Simulation summary

Compound	Symmetry	System	Method	Remark	Harmonic average of the effective mass of holes over crystal directions [m₀]	Energy relative to the C2/m ordering [meV atom⁻¹]
Ba2OHI	No. 2	P-1 order with 57% unlike pairs	DFT-PBEsol	doubtful: it relaxed to a cell whose proportions differ from the given one's by over 8%	2.930	6.153